Simulation summary

1. NaScSn2O6 (P4/mmm): SevenNet-l3i5+D3(BJ) (machine-learned potential) average volume per atom 12.8 Å3/atom